Sr2ScAuO6 (space group Fm-3m, #225) by GGA-PBEsol → lowest optical phonon at the zone centre (negative if imaginary) -149.2 cm⁻¹, mean electronic relative permittivity 5.950, long-wavelength refractive index (mean over directions) 2.439, birefringence (extraordinary less ordinary index) 0.000